{"formula": "zinc tungstate", "sg": "P2/c, monoclinic", "xc": "revPBE", "formation energy [eV/atom]": -1.78, "experiment": "formation enthalpy -1230.9 kJ/mol (monoclinic, 298 K)"}
{"formula": "NdN", "sg": "Fm-3m", "case": "on the r2SCAN structure", "xc": "DD-r²SCANH", "remark": "4f levels left out", "theoretical band gap [eV]": 0.36}